Relaxed structures from a DFT study of these cases:
- an O vacancy with added H near the interface of SiO2 on relaxed Si0.5Ge0.5(001)
- an O vacancy near the interface of SiO2 on relaxed Si0.5Ge0.5(001)

They can include metastable forms and reference structures, such as a clean host or a free molecule. Learned potentials proposed many of the starting structures, and made any amorphous part.

A periodic cell (Ge47H5O71Si89, charge -1), relaxed in r2SCAN:
212
Lattice="11.1006 0 0 0 11.1006 0 0.0499 0.6202 30.3851" pbc="T T T"
O 10.454 5.54 0.12
O 10.964 0.373 0.325
O 5.376 9.198 0.406
O 3.54 10.978 0.435
Ge 6.652 1.167 0.521
Ge 1.696 7.333 0.49
Si 4.707 4.794 0.707
Si 6.624 6.319 0.744
Si 0.971 1.487 0.795
Si 9.941 10.287 0.822
Si 9.526 4.459 0.902
Si 5.859 8.319 1.713
Si 2.723 0.339 1.819
Ge 5.642 2.941 1.918
Si 2.866 5.752 1.887
Ge 0.121 8.579 1.936
Si 8.243 0.175 2.054
Ge 10.983 3.048 2.105
Si 8.207 5.663 2.323
Ge 4.249 7.195 3.238
Ge 4.14 1.599 3.292
Si 1.468 4.391 3.31
Si 6.99 9.752 3.305
Si 1.552 9.912 3.303
Ge 9.747 7.185 3.357
Ge 9.612 1.582 3.465
Si 6.952 4.177 3.551
Ge 0.056 0.135 4.702
Si 2.802 3.002 4.711
Ge 0.051 5.728 4.726
Ge 5.529 5.686 4.745
Si 2.874 8.546 4.705
Ge 5.548 11.192 4.651
Si 8.386 8.535 4.771
Si 8.341 2.931 4.931
Ge 1.452 1.573 6.103
Si 4.13 4.341 6.149
Ge 1.48 7.138 6.102
Ge 7.016 7.085 6.114
Si 4.181 9.889 6.125
Si 9.747 9.893 6.139
Ge 6.949 1.469 6.164
Si 9.754 4.357 6.163
Ge 0.06 2.98 7.524
Ge 5.564 2.959 7.52
Si 2.786 5.705 7.523
Si 8.37 5.696 7.531
Ge 0.058 8.531 7.525
Ge 5.606 8.528 7.496
Si 2.812 11.25 7.502
Si 8.369 11.218 7.534
Ge 4.156 1.551 8.924
Ge 9.731 1.556 8.898
Si 1.448 4.34 8.921
Si 7.007 4.321 8.903
Ge 4.18 7.111 8.884
Ge 9.727 7.109 8.919
Si 1.469 9.894 8.918
Si 7.009 9.868 8.91
Si 2.812 2.988 10.298
Si 8.38 2.966 10.284
Ge 0.029 5.674 10.315
Ge 5.583 5.692 10.282
Si 2.835 8.514 10.292
Si 8.344 8.515 10.294
Ge 5.609 11.24 10.3
Ge 0.052 11.256 10.307
Si 9.712 9.875 11.646
Ge 1.468 1.597 11.711
Ge 7.032 1.572 11.692
Si 4.174 4.337 11.681
Si 9.71 4.314 11.707
Ge 1.487 7.072 11.683
Ge 6.985 7.106 11.699
Si 4.204 9.867 11.681
Ge 11.102 8.476 12.983
Si 2.872 11.263 13.035
Ge 0.048 3.007 13.131
Ge 5.632 3.041 13.056
Si 2.826 5.649 13.122
Si 8.331 5.673 13.069
Ge 5.565 8.503 13.125
Si 8.392 11.235 13.064
Si 1.424 9.876 14.263
Ge 4.277 1.586 14.429
Ge 9.726 7.042 14.418
Si 7.058 9.854 14.444
Ge 9.721 1.571 14.484
Si 6.943 4.43 14.531
Si 1.468 4.328 14.584
Ge 4.137 7.069 14.553
Si 2.643 8.515 15.736
Si 8.335 3.028 15.804
Si 8.383 8.453 15.797
Ge 0.11 11.209 15.757
Ge 5.721 11.246 15.819
Si 2.833 2.861 15.902
Ge 0.041 5.742 15.963
Ge 5.608 5.804 16.051
H 8.17 5.939 16.441
Si 10.201 9.412 16.925
Ge 3.763 10.252 16.868
Si 2.02 0.838 16.972
Si 0.837 7.758 17.081
Si 7.125 1.573 17.162
Si 4.2 4.274 17.259
Ge 9.704 4.264 17.337
Si 7.316 6.996 17.337
H 10.671 3.199 17.922
O 8.329 0.92 18.101
O 6.549 8.239 18.327
H 3.972 9.87 18.326
Si 5.473 2.647 18.42
O 3.218 5.087 18.359
O 9.847 9.874 18.475
O 1.818 0.732 18.636
O 1.049 7.673 18.737
O 4.302 1.574 18.851
Si 8.585 5.738 18.933
Si 8.908 10.976 19.189
O 0.784 5.217 19.504
O 9.764 6.724 19.549
Si 2.847 1.581 19.554
O 2.148 3.021 19.584
Si 2.267 4.604 19.584
Si 6.623 8.967 19.746
O 6.17 3.106 19.818
Si 0.257 6.724 19.788
O 7.622 10.241 19.839
O 9.828 0.65 20.306
O 7.966 4.97 20.267
O 5.158 9.511 20.263
Si 6.625 4.27 20.824
O 5.436 5.361 20.894
O 7.117 7.907 20.899
O 2.85 5.01 21.034
O 3.095 1.103 21.066
O 3.799 7.415 21.088
O 0.597 7.154 21.313
Si 4.323 8.884 21.502
Si 4.078 5.896 21.552
Si 10.386 11.37 21.779
O 3.059 9.763 21.962
O 9.837 9.873 22.021
O 0.887 11.33 22.044
Si 2.494 11.259 22.214
O 6.843 3.547 22.253
Si 6.813 7.917 22.479
O 5.391 8.677 22.729
O 9.768 1.272 22.878
Si 0.479 6.901 22.895
O 6.784 6.408 23.044
O 4.119 5.779 23.168
O 10.958 5.454 23.26
O 7.952 8.644 23.328
Si 9.48 9.09 23.372
O 1.902 7.067 23.637
O 10.565 7.939 23.58
O 3.027 0.634 23.673
Si 6.494 3.06 23.748
O 5.091 2.268 23.858
O 7.595 1.976 24.22
Si 9.206 1.966 24.214
O 9.704 3.475 24.213
Si 3.151 6.337 24.339
Si 10.05 4.995 24.514
Si 7.103 5.895 24.545
Si 3.997 1.427 24.701
O 6.51 4.389 24.696
O 8.705 5.866 24.711
O 9.539 10.025 24.654
O 2.705 5.084 25.242
O 3.906 7.411 25.279
O 3.091 2.499 25.495
O 9.724 1.275 25.588
O 6.474 6.95 25.613
O 4.683 11.553 25.821
O 10.872 5.109 25.896
Si 10.103 10.836 25.883
O 0.612 10.663 26.009
Si 3.14 3.914 26.253
Si 5.141 7.579 26.31
O 5.225 9.142 26.739
O 4.581 4.195 26.926
Si 4.481 10.547 27.09
O 9.442 10.246 27.241
O 2.887 10.319 27.275
Si 1.411 10.925 27.396
O 2.134 3.87 27.491
Si 10.605 5.058 27.479
O 1.337 1.401 27.684
O 4.905 6.71 27.659
O 9.103 5.573 27.818
O 10.79 3.54 28.062
Si 5.132 5.161 28.095
O 6.688 4.745 28.241
O 0.575 6.065 28.177
Si 1.161 2.877 28.281
O 5.002 11.145 28.525
Si 10.146 9.701 28.591
O 0.609 10.168 28.583
O 10.199 8.105 28.758
Si 7.966 5.417 28.953
Si 0.173 7.053 29.4
O 4.401 4.974 29.529
O 7.444 6.816 29.634
H 7.428 2.301 29.67
O 1.577 2.85 29.834
O 9.325 10.327 29.828
O 8.57 4.456 30.13
Si 5.053 11.271 30.167
H 2.774 8.952 30.348

A periodic cell (Ge47H5O71Si89, charge -1), relaxed in r2SCAN:
212
Lattice="11.1006 0 0 0 11.1006 0 0.0499 0.6202 30.3851" pbc="T T T"
O 10.5 5.498 0.125
O 10.975 0.383 0.323
O 5.374 9.207 0.416
O 3.547 10.995 0.42
Ge 6.665 1.17 0.518
Ge 1.712 7.336 0.492
Si 4.713 4.799 0.703
Si 6.624 6.328 0.743
Si 0.976 1.501 0.799
Si 9.948 10.3 0.816
Si 9.524 4.451 0.893
Si 5.862 8.324 1.716
Si 2.733 0.348 1.808
Ge 5.653 2.945 1.911
Si 2.875 5.752 1.888
Ge 0.129 8.586 1.926
Si 8.252 0.178 2.056
Ge 10.975 3.046 2.113
Si 8.217 5.67 2.312
Ge 4.259 7.193 3.239
Ge 4.154 1.601 3.285
Si 1.473 4.39 3.305
Ge 9.759 7.187 3.348
Si 7.002 9.751 3.304
Si 1.563 9.915 3.293
Ge 9.62 1.576 3.473
Si 6.967 4.18 3.542
Ge 5.56 11.192 4.645
Ge 0.07 0.132 4.701
Si 2.813 3.001 4.704
Ge 0.063 5.729 4.718
Ge 5.545 5.686 4.74
Si 2.885 8.547 4.698
Si 8.4 8.532 4.766
Si 8.351 2.932 4.927
Ge 1.468 1.57 6.097
Si 4.146 4.338 6.141
Ge 1.494 7.135 6.095
Ge 7.032 7.082 6.111
Si 4.195 9.887 6.118
Si 9.763 9.887 6.135
Ge 6.963 1.467 6.159
Si 9.769 4.355 6.155
Ge 0.075 2.978 7.516
Ge 5.58 2.956 7.512
Si 2.802 5.701 7.514
Si 8.389 5.69 7.524
Ge 0.076 8.527 7.518
Ge 5.62 8.527 7.491
Si 2.829 11.246 7.495
Si 8.385 11.214 7.527
Ge 4.177 1.546 8.915
Ge 9.752 1.547 8.89
Si 1.468 4.334 8.912
Si 7.03 4.312 8.896
Ge 4.195 7.107 8.876
Ge 9.749 7.1 8.909
Si 1.489 9.887 8.91
Si 7.027 9.867 8.905
Si 2.834 2.979 10.287
Si 8.403 2.954 10.278
Ge 0.055 5.67 10.306
Ge 5.607 5.687 10.265
Si 2.853 8.511 10.288
Si 8.366 8.506 10.278
Ge 0.076 11.248 10.299
Ge 5.628 11.241 10.298
Si 9.733 9.864 11.631
Ge 1.498 1.583 11.704
Ge 7.056 1.567 11.697
Si 4.199 4.334 11.66
Si 9.742 4.301 11.689
Ge 1.507 7.067 11.683
Ge 7.004 7.103 11.681
Si 4.223 9.865 11.675
Ge 5.639 3.036 13.049
Si 8.353 5.66 13.034
Ge 0.023 8.479 12.981
Si 2.897 11.252 13.043
Ge 0.085 2.997 13.114
Si 2.867 5.647 13.104
Ge 5.588 8.499 13.112
Si 8.417 11.21 13.056
Si 1.451 9.858 14.28
Ge 9.756 1.548 14.449
Ge 4.311 1.573 14.436
Ge 9.76 7.007 14.389
Si 7.079 9.832 14.446
Si 6.975 4.418 14.503
Ge 4.182 7.061 14.546
Si 1.524 4.316 14.551
Si 8.37 3.005 15.745
Si 8.428 8.421 15.787
Si 2.676 8.494 15.756
Ge 0.136 11.208 15.762
Ge 5.771 11.249 15.84
Si 2.887 2.875 15.904
Ge 0.108 5.734 15.907
Ge 5.668 5.815 16.06
Si 10.226 9.408 16.936
Ge 3.793 10.252 16.864
Si 2.056 0.853 16.965
Si 0.843 7.734 17.081
Si 7.164 1.618 17.174
Ge 9.767 4.255 17.224
Si 4.253 4.286 17.289
Si 7.241 7.168 17.43
H 10.715 3.182 17.797
O 8.374 0.948 18.095
H 7.2 4.558 18.2
O 3.221 5.116 18.327
H 3.986 9.877 18.327
O 6.499 8.355 18.362
Si 5.536 2.684 18.475
O 9.834 9.872 18.477
O 1.858 0.759 18.625
O 0.964 7.578 18.727
O 4.361 1.555 18.809
Si 8.38 5.496 18.773
Si 8.93 11.005 19.193
O 0.747 5.111 19.422
O 9.646 6.543 19.374
Si 2.923 1.574 19.542
O 2.27 3.029 19.605
Si 2.268 4.616 19.551
Si 0.106 6.583 19.703
Si 6.601 9.061 19.808
O 7.628 10.303 19.857
O 6.134 3.013 19.955
O 9.848 0.666 20.314
O 7.97 4.97 20.334
O 5.144 9.603 20.318
Si 6.63 4.254 20.857
O 5.416 5.333 20.876
O 7.079 7.955 20.908
O 3.14 1.058 21.047
O 2.799 5.105 20.994
O 3.851 7.447 21.07
O 0.447 7.012 21.239
Si 4.074 5.913 21.524
Si 4.311 8.917 21.536
Si 10.386 11.386 21.796
O 3.017 9.753 21.995
O 9.881 9.87 22.015
O 0.887 11.399 22.053
Si 2.491 11.271 22.214
O 6.848 3.587 22.316
Si 6.795 7.946 22.497
Si 0.418 6.801 22.826
O 5.378 8.712 22.764
O 9.718 1.254 22.9
O 6.77 6.434 23.049
O 4.11 5.778 23.14
O 10.918 5.363 23.254
O 7.945 8.691 23.313
Si 9.497 9.06 23.344
O 1.855 6.994 23.549
O 10.514 7.849 23.512
O 3.023 0.645 23.671
Si 6.465 3.078 23.787
O 5.051 2.306 23.883
Si 9.153 1.935 24.245
O 7.542 1.967 24.256
O 9.661 3.438 24.301
Si 3.113 6.318 24.295
Si 10.014 4.968 24.53
Si 7.077 5.906 24.55
O 9.621 9.951 24.649
Si 3.975 1.435 24.713
O 6.475 4.409 24.734
O 8.678 5.856 24.718
O 2.699 5.065 25.217
O 3.85 7.409 25.239
O 3.049 2.479 25.524
O 9.655 1.21 25.605
O 6.435 6.972 25.601
O 4.672 11.559 25.823
O 10.857 5.125 25.896
Si 10.103 10.792 25.889
O 0.614 10.689 26.033
Si 3.116 3.909 26.251
Si 5.083 7.579 26.279
O 5.17 9.137 26.724
O 4.557 4.174 26.934
Si 4.469 10.556 27.093
O 9.439 10.179 27.235
O 2.877 10.36 27.315
Si 1.395 10.949 27.427
O 2.104 3.892 27.487
Si 10.595 5.087 27.478
O 4.846 6.701 27.625
O 1.298 1.419 27.729
O 9.095 5.609 27.817
O 10.771 3.576 28.083
Si 5.11 5.165 28.081
O 6.675 4.776 28.221
O 0.572 6.098 28.16
Si 1.14 2.908 28.298
O 5.025 11.14 28.522
Si 10.135 9.69 28.607
O 0.597 10.162 28.598
O 10.183 8.102 28.829
Si 7.952 5.441 28.942
Si 0.184 7.05 29.415
O 4.401 4.984 29.527
O 7.433 6.837 29.63
H 7.446 2.304 29.671
O 1.57 2.893 29.849
O 9.314 10.356 29.823
O 8.556 4.476 30.119
Si 5.063 11.276 30.162
H 2.787 8.955 30.347

A periodic cell (Ge47H5O71Si89, net moment 1 μB), relaxed in r2SCAN:
212
Lattice="11.1006 0 0 0 11.1006 0 0.0499 0.6202 30.3851" pbc="T T T"
O 10.433 5.531 0.102
O 10.947 0.374 0.313
O 5.358 9.187 0.414
O 3.525 10.969 0.436
Ge 6.638 1.163 0.519
Ge 1.673 7.325 0.46
Si 4.688 4.772 0.694
Si 6.607 6.297 0.718
Si 0.957 1.48 0.798
Si 9.924 10.285 0.805
Si 9.514 4.447 0.89
Si 5.851 8.299 1.705
Si 2.707 0.33 1.816
Ge 5.629 2.935 1.915
Si 2.846 5.746 1.86
Ge 0.107 8.575 1.912
Si 8.231 0.173 2.043
Ge 10.969 3.046 2.099
Si 8.192 5.657 2.303
Ge 4.231 7.185 3.216
Ge 4.125 1.595 3.282
Si 1.455 4.392 3.293
Ge 9.73 7.185 3.332
Si 6.98 9.747 3.289
Si 1.534 9.902 3.289
Ge 9.596 1.581 3.453
Si 6.939 4.177 3.539
Ge 5.535 11.189 4.631
Ge 0.043 0.136 4.683
Si 2.79 3.006 4.694
Ge 0.036 5.731 4.702
Ge 5.514 5.688 4.725
Si 2.863 8.542 4.685
Si 8.377 8.537 4.75
Si 8.329 2.933 4.917
Ge 6.934 1.47 6.142
Ge 1.438 1.578 6.079
Si 4.118 4.346 6.128
Si 9.741 4.365 6.142
Ge 1.465 7.139 6.079
Ge 6.999 7.095 6.087
Si 4.166 9.892 6.104
Si 9.734 9.897 6.117
Si 2.799 0.158 7.475
Ge 0.049 2.989 7.499
Ge 5.553 2.965 7.493
Si 2.773 5.71 7.499
Si 8.354 5.711 7.499
Ge 0.048 8.54 7.498
Ge 5.593 8.538 7.475
Si 8.356 11.223 7.51
Ge 4.142 1.563 8.894
Ge 9.719 1.565 8.869
Si 1.437 4.348 8.896
Si 6.993 4.338 8.867
Ge 4.162 7.123 8.857
Ge 9.712 7.123 8.887
Si 1.456 9.905 8.888
Si 6.995 9.882 8.889
Si 8.374 2.993 10.239
Ge 5.566 5.702 10.248
Si 2.801 2.996 10.273
Ge 0.017 5.691 10.277
Si 2.819 8.53 10.261
Si 8.336 8.531 10.266
Ge 0.045 11.268 10.278
Ge 5.595 11.262 10.273
Ge 7.019 1.621 11.645
Ge 1.461 7.092 11.649
Si 4.185 9.888 11.643
Si 9.7 9.899 11.618
Ge 1.459 1.606 11.688
Si 9.712 4.323 11.666
Si 4.151 4.359 11.654
Ge 6.971 7.117 11.654
Ge 5.607 3.062 13.027
Si 8.327 5.683 13.01
Ge 11.094 8.504 12.962
Si 2.861 11.273 13.015
Si 8.388 11.298 13.005
Ge 0.048 3.027 13.104
Si 2.79 5.667 13.087
Ge 5.55 8.518 13.069
Si 1.415 9.89 14.258
Si 7.039 9.913 14.333
Ge 4.269 1.601 14.404
Ge 9.725 7.03 14.371
Ge 9.724 1.599 14.461
Si 6.953 4.442 14.48
Ge 4.11 7.096 14.489
Si 1.457 4.342 14.574
Si 2.634 8.522 15.731
Si 8.414 8.556 15.656
Si 8.308 3.033 15.788
Ge 0.114 11.244 15.752
Ge 5.726 11.253 15.777
Si 2.851 2.888 15.891
Ge 0.026 5.765 15.963
Ge 5.591 5.83 15.974
Ge 3.775 10.259 16.846
Si 10.203 9.438 16.906
Si 2.042 0.859 16.964
Si 7.126 1.558 17.145
Si 7.122 7.332 17.128
Si 0.817 7.772 17.08
Ge 9.711 4.244 17.324
Si 4.244 4.282 17.257
H 10.688 3.183 17.863
O 8.344 0.921 18.081
O 3.259 5.095 18.345
O 6.541 8.315 18.339
H 4.005 9.887 18.305
Si 5.512 2.646 18.422
O 9.801 9.844 18.456
O 1.853 0.733 18.624
H 7.474 6.047 18.669
O 0.988 7.683 18.738
O 4.34 1.592 18.885
Si 8.722 5.422 19.212
Si 8.915 10.985 19.182
O 0.851 5.217 19.521
Si 2.872 1.573 19.564
O 2.178 3.016 19.571
Si 2.333 4.597 19.586
O 9.771 6.607 19.619
O 6.287 3.113 19.773
Si 0.28 6.704 19.816
Si 6.63 9.006 19.797
O 7.62 10.276 19.851
O 9.856 0.637 20.287
O 5.16 9.52 20.287
O 8.196 4.691 20.583
Si 6.697 4.152 20.926
O 5.571 5.318 20.921
O 7.134 7.914 20.904
O 2.97 4.971 21.015
O 3.097 1.067 21.068
O 3.904 7.371 21.096
O 0.628 7.151 21.325
Si 4.346 8.863 21.533
Si 4.191 5.851 21.563
Si 10.388 11.353 21.776
O 3.058 9.721 21.964
O 9.845 9.85 22.001
O 0.888 11.313 22.047
Si 2.494 11.223 22.221
O 6.744 3.37 22.317
Si 6.845 7.907 22.502
O 5.431 8.684 22.749
O 9.735 1.25 22.856
Si 0.518 6.888 22.913
O 6.806 6.396 23.059
O 4.181 5.726 23.176
O 10.975 5.451 23.264
O 8.001 8.616 23.337
Si 9.524 9.084 23.377
O 1.958 7.018 23.617
O 10.63 7.954 23.592
O 3.027 0.59 23.676
Si 6.483 2.989 23.856
O 5.076 2.23 23.992
O 9.664 3.472 24.138
Si 9.215 1.948 24.213
O 7.604 1.92 24.313
Si 3.192 6.278 24.337
Si 10.055 4.968 24.504
Si 7.128 5.878 24.566
O 9.584 10.045 24.636
O 6.547 4.369 24.722
O 8.731 5.868 24.712
Si 3.954 1.364 24.759
O 2.731 5.019 25.221
O 3.932 7.36 25.276
O 3.019 2.423 25.534
O 9.812 1.288 25.568
O 6.497 6.929 25.632
O 10.869 5.021 25.891
Si 10.146 10.84 25.883
O 4.633 11.472 25.855
O 0.647 10.639 26.038
Si 3.119 3.855 26.261
Si 5.149 7.529 26.331
O 5.215 9.083 26.787
O 4.569 4.107 26.93
Si 4.467 10.484 27.139
O 9.446 10.258 27.224
O 2.878 10.251 27.359
Si 1.416 10.894 27.446
O 2.108 3.861 27.494
Si 10.59 5.012 27.476
O 1.356 1.371 27.73
O 4.894 6.63 27.652
O 9.083 5.525 27.798
O 10.78 3.505 28.084
Si 5.12 5.084 28.093
O 6.678 4.679 28.238
O 0.543 6.049 28.153
Si 1.158 2.856 28.301
O 5.01 11.123 28.541
Si 10.117 9.692 28.584
O 0.582 10.148 28.614
O 10.162 8.093 28.735
Si 7.95 5.374 28.94
Si 0.142 7.042 29.373
O 4.388 4.913 29.528
O 7.422 6.777 29.608
H 7.405 2.292 29.662
O 9.293 10.32 29.819
O 1.58 2.855 29.852
O 8.561 4.429 30.126
Si 5.044 11.261 30.18
H 2.754 8.943 30.323

A periodic cell (Ge47H5O71Si89, charge +1), relaxed in r2SCAN:
212
Lattice="11.1006 0 0 0 11.1006 0 0.0499 0.6202 30.3851" pbc="T T T"
O 10.449 5.537 0.119
O 10.961 0.36 0.327
O 5.379 9.186 0.406
O 3.54 10.961 0.445
Ge 6.651 1.157 0.519
Ge 1.692 7.324 0.48
Si 4.703 4.783 0.7
Si 6.623 6.302 0.735
Si 0.971 1.471 0.794
Si 9.936 10.274 0.814
Si 9.527 4.448 0.896
Si 5.861 8.304 1.706
Si 2.718 0.324 1.82
Ge 5.638 2.93 1.911
Si 2.86 5.741 1.876
Ge 0.117 8.566 1.927
Si 8.239 0.163 2.048
Ge 10.983 3.037 2.098
Si 8.204 5.649 2.318
Ge 4.243 7.182 3.227
Ge 4.137 1.589 3.286
Si 1.465 4.38 3.302
Ge 9.742 7.174 3.345
Si 6.988 9.739 3.299
Si 1.544 9.896 3.299
Ge 9.608 1.572 3.454
Si 6.945 4.165 3.543
Ge 5.541 11.177 4.639
Ge 0.048 0.124 4.691
Si 2.798 2.99 4.702
Ge 0.044 5.715 4.713
Ge 5.522 5.675 4.731
Si 2.87 8.531 4.695
Si 8.382 8.521 4.762
Si 8.336 2.919 4.92
Ge 6.944 1.453 6.148
Ge 1.446 1.559 6.089
Si 4.127 4.33 6.136
Ge 1.475 7.121 6.087
Ge 7.008 7.072 6.101
Si 4.174 9.877 6.114
Si 9.742 9.881 6.126
Si 9.747 4.345 6.151
Ge 5.56 2.944 7.499
Ge 0.054 2.966 7.508
Si 2.778 5.69 7.508
Si 8.36 5.682 7.517
Ge 0.056 8.519 7.505
Ge 5.599 8.516 7.483
Si 2.804 11.236 7.488
Si 8.361 11.203 7.52
Ge 4.149 1.541 8.902
Ge 9.725 1.539 8.881
Si 1.443 4.325 8.904
Si 6.999 4.301 8.887
Ge 4.169 7.1 8.867
Ge 9.721 7.099 8.896
Si 1.461 9.879 8.902
Si 7 9.859 8.898
Si 8.375 2.947 10.267
Si 2.805 2.97 10.28
Ge 0.02 5.661 10.288
Ge 5.571 5.673 10.256
Si 2.824 8.501 10.277
Si 8.342 8.505 10.271
Ge 0.046 11.239 10.291
Ge 5.595 11.234 10.283
Si 9.702 9.863 11.632
Ge 1.464 1.577 11.693
Ge 7.022 1.562 11.681
Si 4.161 4.326 11.66
Si 9.714 4.291 11.677
Ge 1.466 7.059 11.664
Ge 6.978 7.089 11.658
Si 4.189 9.863 11.659
Ge 5.603 3.021 13.044
Si 8.328 5.655 13.018
Ge 11.099 8.476 12.975
Si 2.861 11.247 13.028
Ge 0.046 2.99 13.109
Si 2.801 5.628 13.094
Ge 5.562 8.487 13.075
Si 8.387 11.226 13.05
Si 1.413 9.867 14.268
Ge 4.267 1.564 14.428
Ge 9.737 6.986 14.381
Si 7.029 9.839 14.408
Ge 9.723 1.556 14.464
Si 6.954 4.414 14.484
Ge 4.109 7.082 14.485
Si 1.471 4.296 14.568
Si 2.647 8.509 15.734
Si 8.446 8.474 15.734
Si 8.293 2.983 15.78
Ge 0.104 11.208 15.766
Ge 5.717 11.221 15.821
Si 2.834 2.844 15.906
Ge 0.084 5.754 15.949
Ge 5.537 5.762 15.98
Ge 3.757 10.239 16.885
Si 2.017 0.827 16.99
Si 10.222 9.412 16.961
Si 0.856 7.758 17.097
Si 7.12 1.537 17.174
Ge 9.794 4.162 17.239
Si 6.954 7.358 17.169
Si 4.201 4.237 17.287
H 10.72 3.124 17.89
O 8.364 0.916 18.083
H 7.777 6.267 18.114
H 3.959 9.848 18.341
Si 5.476 2.604 18.439
O 3.239 5.068 18.377
O 6.429 8.336 18.364
O 9.804 9.83 18.502
O 1.807 0.721 18.647
O 1.062 7.669 18.749
O 4.294 1.543 18.848
Si 8.841 5.447 19.038
Si 8.915 10.987 19.204
O 0.818 5.202 19.518
O 9.803 6.646 19.54
Si 2.848 1.546 19.579
O 2.169 2.998 19.606
Si 2.302 4.579 19.616
O 6.173 3.07 19.83
Si 0.314 6.714 19.817
Si 6.57 9.05 19.826
O 7.587 10.293 19.831
O 9.839 0.656 20.301
O 7.982 4.881 20.272
O 5.114 9.569 20.326
Si 6.608 4.215 20.864
O 5.465 5.348 20.889
O 7.089 7.929 20.885
O 3.112 1.046 21.072
O 2.887 4.999 21.052
O 3.835 7.405 21.081
O 0.604 7.157 21.329
Si 4.11 5.892 21.576
Si 4.298 8.878 21.561
Si 10.385 11.378 21.792
O 3.019 9.728 22.016
O 9.84 9.876 22.005
O 0.884 11.35 22.05
O 6.845 3.508 22.277
Si 2.485 11.245 22.25
Si 6.819 7.91 22.493
O 5.396 8.663 22.753
O 9.741 1.281 22.865
Si 0.496 6.908 22.927
O 6.817 6.393 23.023
O 4.153 5.785 23.184
O 10.963 5.466 23.267
O 7.971 8.644 23.303
Si 9.496 9.106 23.376
O 1.934 7.063 23.624
O 10.593 7.967 23.586
O 3.032 0.631 23.687
Si 6.496 3.042 23.794
O 5.089 2.267 23.879
Si 9.21 1.97 24.224
O 9.682 3.487 24.173
O 7.597 1.96 24.256
Si 3.168 6.331 24.359
Si 10.054 4.991 24.522
Si 7.12 5.898 24.548
O 9.538 10.057 24.639
Si 3.995 1.425 24.728
O 6.526 4.394 24.7
O 8.72 5.881 24.71
O 2.703 5.073 25.236
O 3.913 7.409 25.292
O 3.078 2.496 25.501
O 9.764 1.291 25.583
O 6.48 6.968 25.584
O 4.686 11.55 25.834
O 10.876 5.073 25.899
Si 10.119 10.844 25.886
O 0.624 10.652 26.005
Si 3.134 3.909 26.262
Si 5.155 7.582 26.319
O 5.239 9.143 26.743
O 4.581 4.195 26.916
Si 4.486 10.54 27.103
O 9.446 10.247 27.231
O 2.893 10.301 27.279
Si 1.419 10.912 27.4
O 2.131 3.868 27.499
Si 10.606 5.035 27.486
O 1.351 1.389 27.682
O 4.936 6.7 27.658
O 9.102 5.551 27.811
O 10.793 3.52 28.071
Si 5.14 5.147 28.093
O 6.691 4.717 28.238
O 0.571 6.051 28.174
Si 1.167 2.862 28.287
O 5.003 11.142 28.533
Si 10.144 9.693 28.583
O 0.608 10.159 28.581
O 10.195 8.096 28.745
Si 7.967 5.395 28.95
Si 0.165 7.045 29.391
O 4.401 4.966 29.523
O 7.442 6.794 29.629
H 7.428 2.293 29.672
O 1.586 2.833 29.839
O 9.321 10.315 29.821
O 8.574 4.438 30.129
Si 5.053 11.26 30.173
H 2.774 8.946 30.353
